palladium tetrafluoride (Fdd2, No. 43), substitutional oxygen on the fluorine site
functional: the study of a defect (r2SCAN+rVV10, along one configuration coordinate)
width of the acceptor-related luminescence band at room temperature: 0.20 eV

Er₁₀ZrCoNi₇Bi₁₁(100) surface (P1, No. 1)
functional: RPBE
RPBE adsorption energy of C: 3.12 eV

Y₇Ge₆Se₂₀ (P2/m, No. 10)
functional: r2SCAN+rVV10
ΔHf: -1.2 eV per atom

ruthenium monosilicide(101) surface (Pnma, No. 62)
functional: r2SCAN
work function φ: 5.0 eV

TlCuGaO₄ (P2₁/m, No. 11)
functional: r2SCAN
remark: the magnetic order is undecided
net spin moment: 0.0 μB per atom

CuAl₃O₆ (Cm, No. 8)
functional: r2SCAN+U
bulk modulus B: 190 GPa

B-type yttrium oxide
functional: r2SCAN+rVV10
shear modulus G: 71 GPa
Young's modulus: 185 GPa
experimental value: Y2O3 (Ia-3): shear modulus = 67 GPa, Young's modulus = 175 GPa (298 K)

CoRuP₂ (P6₃/mmc, No. 194)
functional: r2SCAN
volume: 13 Å^3/atom

AgMoO₃ (F-43m, No. 216)
functional: r2SCAN
net spin moment: 0.1 μB per atom

Ti₃Sn(210) surface (Fm-3m, No. 225)
functional: r2SCAN
work function φ: 3.7 eV

Zn₈SeS₇ (Pm, No. 6)
functional: r2SCAN+rVV10
calculated density: 4.35 g/cc
decomposition energy (negative if stable): 7 meV/atom
cohesive energy of the solid: 3.30 eV per atom

LaPbGe (Cmcm)
functional: r2SCAN
net spin moment: 0.0 μB per atom